Calculated properties

[r²SCAN] tetragonal TiRh₄Al₅(110) surface in P4/mmm, 4.2 Å thick layer: E_vac − E_F = 4.63 eV
[GGA-PBEsol] Y3Pd in Pnma, (100) surface, 7.0 Å film: E_vac − E_F = 3.06 eV
[TASK] Ag4Al in I4/m, (110) surface, 9.0 Å film (remark: doubtful): E_vac − E_F = 3.51 eV
[GGA-PBEsol] tetragonal Ni₈Sb(001) surface in I4/mmm, 3.6 Å thick layer: E_vac − E_F = 4.88 eV